Computed values

Mobile electrons in CuAuAl$_2$Te$_4$ (I-4) was studied in r²SCAN with spin–orbit coupling, where its Seebeck coefficient (1e+18 cm⁻³ doping, 600 K) equals -328 uV/K, its Seebeck coefficient (1e+19 cm⁻³ doping, 600 K) equals -165 uV/K and its Seebeck coefficient (1e+20 cm⁻³ doping, 600 K) equals -135 uV/K. TiRuGe (Ima2) was studied in HSE06 with spin–orbit coupling, where its conductivity-to-relaxation-time ratio (undoped, c direction, 300 K) equals 35 ×10¹⁸ per Ω m s, its conductivity-to-relaxation-time ratio (undoped, c direction, 600 K) equals 35 ×10¹⁸ per Ω m s and its conductivity-to-relaxation-time ratio (undoped, c direction, 900 K) equals 36 ×10¹⁸ per Ω m s. BaSrMgS3 (Pnma) (at 600 K) was studied in r²SCAN+rVV10, where its lattice thermal conductivity κ$_L$ in the a direction equals 1.1 W/mK, its κ$_L$,b equals 1.6 W/mK and its lattice thermal conductivity along the c axis equals 0.95 W/mK. Within r²SCAN, ε-Co$_3$N is found to have a relative change in cell parameter a (%) for a relative volume change of 1% of 0.36 and a Δc/c$_0$ in percent at a ΔV/V$_0$ of 1% of 0.28. Within r²SCAN, Ba2SrV2O8 (R3m) (remark: has imaginary modes) is found to have a most negative vibrational frequency of the lattice of -110 cm-1, a largest phonon frequency in the Brillouin zone of 935 cm-1 and a maximum ω$_{LO}$(Γ) of 935 cm-1. Within r²SCAN+rVV10, RbMgP (P4/nmm) (at 600 K) is found to have a phonon thermal conductivity of 1.9 W/mK, a lattice thermal conductivity without isotope scattering of 1.9 W/mK, a lattice thermal conductivity including grain-boundary scattering (100 nm grains) of 1.6 W/mK, a thermal diffusivity of the lattice of 1.2 mm²/s, a C$_V$ per unit volume of 1.55 MJ/(m³ K) and a heat-capacity-weighted anharmonic linewidth-to-frequency ratio in percent of 3.8. Cu$_2$SiSe$_3$ (Cmc2$_1$) was studied in r²SCAN with spin–orbit coupling (remark: The undoped crystal's own electrons and holes change the coefficient by 10 μV/K or more up to 10¹⁸ per cm³ at 900 K, and the second set's often at heavier doping and lower temperature too. Those values hang on the gap, and on giving electrons and holes the same relaxation time. r2SCAN usually makes a gap too narrow. HSE06 gives these bands a gap of 1.68 eV), where its Seebeck coefficient at zero doping and T = 600 K equals -468 uV/K and its Seebeck coefficient at zero doping and T = 900 K equals -284 uV/K. ScIr$_3$Si$_7$ (R-3c) was studied in r²SCAN, where its √⟨u_c²⟩ of Sc at 298 K equals 0.079 Å, its rms thermal displacement of Sc atoms normal to the c axis at 298 K equals 0.091 Å, its √⟨u_c²⟩ of Ir at 298 K equals 0.049 Å, its rms thermal displacement of Ir atoms normal to the c axis at 298 K equals 0.049 Å, its √⟨u_c²⟩ of Si at 298 K equals 0.067 Å and its rms thermal displacement of Si atoms normal to the c axis at 298 K equals 0.066 Å.